DFT results

Within optB88-vdW//r²SCAN+rVV10, the reaction RuO4 → RuO3* + O* at a full inhibitor layer of butylphosphonic acid (bound by BuPO3H2 → PC4H10O3* + ½ H2; 5.7 per nm²) on clean ruthenium (0001) surface (1.57 nm² cell) (remark: not checked against measurements; includes a rearrangement of the surface; other bonds change too; the inhibitors move aside, over an unknown barrier; the reference layer relaxed to a lower form) is found to have a ΔE_rxn (separated reactants → adsorbed products) of -3.08 eV.
Within RPBE//rev-vdW-DF2, the reaction Mo(CO)6* + O* → Mo(CO)5* + CO2* on Mo(111) (remark: this method puts whole depositions too far uphill) is found to have a reaction energy with each species adsorbed separately of -0.43 eV.
The reaction Si-O + NH3 → Si-NH2 + H-O of one molecule with one Si-O bond in vitreous SiO2 (at one 1.65 Å bond picked for a low transition state and for a low product, with the attacked Si bonded to 4 O, and the leaving O to 2 Si at an angle of 157° to the bond) was studied in PBE0-D3(BJ) on r²SCAN+rVV10 geometries (remark: the same calculation in r2SCAN+rVV10 missed its lab check on reaction energies; a learned potential made the glass), where its ΔE_rxn (vs. free molecule + empty glass, negative = favourable) equals -0.32 eV.